Calculated properties

The (2 0 -1) surface of Fe2Pt3Al (P2/m, no. 10) was studied in r2SCAN, where its surface formation energy equals 1.73 J/m2.
Within r2SCAN+rVV10, CrSi2-type NbGe2 is found to have a total magnetic moment per atom of 0.00 μB/atom.
He_i in Ta4AlC3 (P63/mmc, no. 194) was studied in r2SCAN (remark: in a cell of 48 atoms), where its E_bind (single He interstitial) equals -3.20 eV and its effective volume of one added helium atom equals 8.2 Å3.
Li6CdGe3Te2S8 (C2, no. 5) was studied in r2SCAN, where its formation energy from the elements equals -0.94 eV atom⁻¹.
Within r2SCAN+rVV10, KCoGa4 (Pmma, no. 51) is found to have a formation energy from the elements of -0.10 eV atom⁻¹.
Within HSE06, Cs2Li4Se2S (I4/mmm, no. 139) is found to have a total magnetic moment per atom of 0.00 μB/atom.
Al7Sb3Te7 (R3, no. 146) was studied in r2SCAN+rVV10, where its mean atomic volume equals 32.8 Å³ per atom.
Within r2SCAN, ScTi5N4 (P-1) is found to have a total magnetic moment per atom of 0.00 μB/atom.